Simulation summary

We ran rev-vdW-DF2 on EtCOOH adsorbed on bare CoSi2(111), ending in a Si-Co-Si trilayer (coverage 0.91 per nm², intact) (remark: at best metastable, as a reacted form is lower in r2SCAN+rVV10) and found that its shortest bond length between an O atom of the adsorbate and an Si atom of the surface is 1.84 Å.

When atomic O adsorbed on bare NiSi(010), in the setting Pnma, whose b is the shortest axis (coverage 0.89 per nm²) is calculated with r²SCAN+rVV10 (remark: the thin slab distorts; the surface is metastable, as it has a lower form; a bond of the surface opens), the shortest bond length between an O atom of the adsorbate and an Si atom of the surface is 1.70 Å.

When OH adsorbed on Si(100)-(2×1), with one NH2 and one H on each dimer, and every NH2 on the same side of the row (coverage 0.85 per nm², intact) is calculated with r²SCAN+rVV10 (remark: a bond of the surface opens), the shortest bond length between an O atom of the adsorbate and an Si atom of the surface is 1.63 Å, the shortest hydrogen bond donated by the adsorbate's O-H group, H···N distance is 1.74 Å and the largest change in O-H bond length on adsorption is 0.022 Å.